First-principles data

Compound  Space group  Method  Total magnetic moment per atom [μ_B/atom]
ThPt2Al2 intermetallic  I4/mmm, #139  PBE  0.0
LiTlO  Pmmn  rev-vdW-DF2  0.0
Zr2ReNi  Fm-3m  r2SCAN  0.0
VTi2CaNaSiO10  P1, #1  r2SCANh  0.0
Ga2Sb2Te5  P-3m1, #164  r2SCAN+rVV10  0.0
Ca3Bi2 intermetallic  P-3m1, #164  PBEsol  0.0
bismuth tungsten oxide Bi2WO6  Aea2, #41  r2SCAN  0.0
Ca2PbO4  Pbam  r2SCAN  0.0
Pt2ZrAl  P63/mmc  r2SCAN  0.0
Sb4Te3  R-3m, #166  rev-vdW-DF2  0.0
PbSe2  I4/mcm  r2SCAN  0.0
Na4Au3  I-43d  PBEsol  0.0
sodium zinc sulfide Na2ZnS2  Ibam, #72  r2SCAN+rVV10  0.0
KGeBrCl2  Pna2_1, #33  r2SCAN  0.0
Mg2BeZn3  R-3m  r2SCAN  0.0
potassium molybdenum oxide K2Mo2O7  P-1, #2  r2SCAN  0.0